First-principles data

| Crystal | System | Method | Remark | Result |
|---|---|---|---|---|
| atomic oxygen incorporated interstitially just below the Al-terminated (110) facet of Al3Ti | adsorbate density 5.7 O nm⁻² (4/cell), lowest-energy subsurface position of the weakest-bound atom for depths down to 2.15 Å, remaining adsorbates on the surface | rev-vdW-DF2 | - | vibrational frequency of O in the fixed host (lowest of three modes) 289 cm⁻¹; vibrational frequency of O in the fixed host (middle of three modes) 398 cm⁻¹; vibrational frequency of O in the fixed host (highest of three modes) 595 cm⁻¹ |
| additional O atom in a-WSi2 | in one cell, at the highest saddle of the easiest endless path, with nearby atoms Si 1.71, Si 1.77, Si 1.96, W 2.58 Å away | r2SCAN | a learned potential made the glass; no mode is imaginary here, as the unstable one also moves the host | vibrational frequency of O in the fixed host (lowest of three modes) 147 cm⁻¹; vibrational frequency of O in the fixed host (middle of three modes) 373 cm⁻¹; vibrational frequency of O in the fixed host (highest of three modes) 652 cm⁻¹ |
| additional O atom in a-Ti35Si22N43 | in one cell, at the highest saddle of the easiest endless path, with nearby atoms Si 1.83, Ti 1.94, Ti 2.04, Ti 2.13 Å away | r2SCAN | a learned potential made the glass; no mode is imaginary here, as the unstable one also moves the host | vibrational frequency of O in the fixed host (lowest of three modes) 421 cm⁻¹; vibrational frequency of O in the fixed host (middle of three modes) 479 cm⁻¹; vibrational frequency of O in the fixed host (highest of three modes) 562 cm⁻¹ |
| activated complex for oxygen diffusion into the (100) face of CoSi terminated by cobalt and silicon | O areal density 1.3 × 10¹⁴ cm⁻², lowest-energy subsurface site no deeper than 2.15 Å ↔ lowest-energy site at 2.15–4.3 Å depth | rev-vdW-DF2 | - | vibrational frequency of O in the fixed host (lower of two modes across the path) 335 cm⁻¹; vibrational frequency of O in the fixed host (higher of two modes across the path) 720 cm⁻¹ |
| O absorbed interstitially just under the (111) surface of Rh | weakest-bound O at 10.6 atoms/nm² (6/cell), most stable site at 2.15–4.3 Å depth, others still adsorbed | rev-vdW-DF2 | - | vibrational frequency of O in the fixed host (lowest of three modes) 560 cm⁻¹; vibrational frequency of O in the fixed host (middle of three modes) 562 cm⁻¹; vibrational frequency of O in the fixed host (highest of three modes) 602 cm⁻¹ |
| additional O atom in a-Ta2N | one simulation box, in the deepest energy well, surrounded by Ta at 2.07, 2.13, 2.27 and 2.30 Å | r2SCAN | a most stable site has a host atom moved to another place, and a lower one may have been missed; a learned potential made the glass | vibrational frequency of O in the fixed host (lowest of three modes) 320 cm⁻¹; vibrational frequency of O in the fixed host (middle of three modes) 399 cm⁻¹; vibrational frequency of O in the fixed host (highest of three modes) 467 cm⁻¹ |
| transition state for diffusion of O into the Si-terminated tetragonal WSi2(112) surface | between the most favorable on-surface site and the most favorable site in the first 2.15 Å below the surface, 1.2 O atoms/nm² | rev-vdW-DF2 | - | vibrational frequency of O in the fixed host (lower of two modes across the path) 293 cm⁻¹; vibrational frequency of O in the fixed host (higher of two modes across the path) 504 cm⁻¹ |
| additional O atom in a-Ta75Si25 | in one cell, at the highest saddle of the easiest endless path, with nearby atoms Ta 1.99, Ta 2.03, Ta 2.04, Ta 2.07 Å away | r2SCAN | a learned potential made the glass; no mode is imaginary here, as the unstable one also moves the host | vibrational frequency of O in the fixed host (lowest of three modes) 215 cm⁻¹; vibrational frequency of O in the fixed host (middle of three modes) 500 cm⁻¹; vibrational frequency of O in the fixed host (highest of three modes) 642 cm⁻¹ |
| atomic oxygen incorporated interstitially just below the Si-terminated (111) facet of NiSi2 | 2.0 × 10¹⁴ O atoms/cm², most stable position down to a depth of 2.58 Å | rev-vdW-DF2 | - | vibrational frequency of O in the fixed host (lowest of three modes) 203 cm⁻¹; vibrational frequency of O in the fixed host (middle of three modes) 624 cm⁻¹; vibrational frequency of O in the fixed host (highest of three modes) 713 cm⁻¹ |
| additional O atom in a-Al60Ti40 | in one cell, at the most stable site, with nearby atoms Ti 1.95, Ti 1.95, Ti 1.98, Ti 2.16, Ti 2.19 Å away | r2SCAN | a learned potential made the glass | vibrational frequency of O in the fixed host (lowest of three modes) 332 cm⁻¹; vibrational frequency of O in the fixed host (middle of three modes) 466 cm⁻¹; vibrational frequency of O in the fixed host (highest of three modes) 570 cm⁻¹ |
| subsurface interstitial O under the Ni-terminated δ-Ni2Si(100) surface | axes b < a < c, the most weakly bound atom of an adsorbed layer of 5.7 O atoms/nm² (3 per cell), with the others left on the surface, most stable site 2.15 to 4.3 Å deep | rev-vdW-DF2 | - | vibrational frequency of O in the fixed host (lowest of three modes) 148 cm⁻¹; vibrational frequency of O in the fixed host (middle of three modes) 313 cm⁻¹; vibrational frequency of O in the fixed host (highest of three modes) 594 cm⁻¹ |
| adatom of oxygen on the RuAl(100) surface terminated by aluminum atoms | O areal density 1.4 nm⁻², minimum-energy site | rev-vdW-DF2 | - | vibrational frequency of O in the fixed host (lowest of three modes) 55 cm⁻¹; vibrational frequency of O in the fixed host (middle of three modes) 500 cm⁻¹; vibrational frequency of O in the fixed host (highest of three modes) 514 cm⁻¹ |
| O adsorbed on Nb(110) | O areal density 1.6 nm⁻², minimum-energy site | rev-vdW-DF2 | - | vibrational frequency of O in the fixed host (lowest of three modes) 275 cm⁻¹; vibrational frequency of O in the fixed host (middle of three modes) 380 cm⁻¹; vibrational frequency of O in the fixed host (highest of three modes) 457 cm⁻¹ |
| subsurface interstitial O under the Al/Ir-terminated IrAl(110) surface | 2.0 O atoms/nm², most stable site 2.15 to 4.3 Å deep | rev-vdW-DF2 | a whole plane shifted sideways, so it may depend on the slab's size | vibrational frequency of O in the fixed host (lowest of three modes) 415 cm⁻¹; vibrational frequency of O in the fixed host (middle of three modes) 509 cm⁻¹; vibrational frequency of O in the fixed host (highest of three modes) 666 cm⁻¹ |
| activated complex for oxygen diffusion into the (111) face of iridium | the most weakly bound atom of an adsorbed layer of 10.3 O atoms/nm² (6 per cell), with the others left on the surface, between its most stable site up to 2.15 Å deep and that 2.15 to 4.3 Å deep | rev-vdW-DF2 | - | vibrational frequency of O in the fixed host (lower of two modes across the path) 473 cm⁻¹; vibrational frequency of O in the fixed host (higher of two modes across the path) 713 cm⁻¹ |